Crystal & Case & Method & Remark & Result \\
\hline
elementary step CO$_2$* → CO* + O* on CO-precovered Ru(10-15) (8.9 CO/nm²) & slab cell with a surface area of 1.35 nm² & harmonic transition-state theory on optB88-vdW//rev-vdW-DF2 & the same calculation in rev-vdW-DF2 missed its lab check on clean surfaces' barriers; the layer rearranges into a higher form than its reference, and a lower one may exist; the search may have missed a lower arrangement of the layer; any barrier to entering the layer is left out & log10 of the reactive sticking coefficient at 300 °C, neglecting site blocking by the layer -6.5 \\
non-crystalline In–Ga–Zn oxide with [In]:[Ga]:[Zn] = 3:1:2 & O atom (neighbours Zn at 1.90 Å (which has 4 O), In at 2.05 Å (5 O), In at 2.08 Å (6 O)), no defects, quench #7, broadening = 1 eV, energy calibrated to expt. ZnO peak & r2SCAN with half a core hole & such values missed their lab check; a learned potential made the glass & rising-edge energy at 0.25 Mb in the O K-edge absorption spectrum 530.95 eV; O K-edge XAS centroid (528–548 eV) 538.44 eV; O K-edge XAS peak position (1st of 2 peaks) 537.6 eV; O K-edge NEXAFS peak energy (2nd peak out of 2) 543.3 eV \\
Pd diffusion in fcc Cu along the Σ3 (111) symmetric tilt grain boundary with tilt axis [1-10] & - & GGA-PBEsol & the same calculation in r2SCAN missed its lab check & Pd_Cu–V_Cu pair migration barrier along [1-10] 0.91 eV; Pd_Cu–V_Cu pair migration barrier along [11-2] 0.91 eV \\
amorphous oxide of In and Ga in the atomic ratio 2:1 & Ga atom (bonded to 4 O at 1.77 to 1.89 Å), melt-quench model no. 4, without defects & r2SCAN with semicore states & such values missed their lab check; a learned potential made the glass & ⁷¹Ga C_Q 25.9 MHz \\